Calculated properties

At the effective-mass theory with HSE06 parameters and dopant level, in ionisation statistics level, silicon doped with 2×10¹³ cm⁻³ of gallium at a strain of +0.32% shows a T_freeze-out of 56.0 K.

At the effective-mass theory with HSE06 parameters and dopant level, in ionisation statistics level, InP:Cd ([Cd] = 5.5×10¹⁶ cm⁻³, ε = +0.22%) shows a T_freeze-out of 139 K.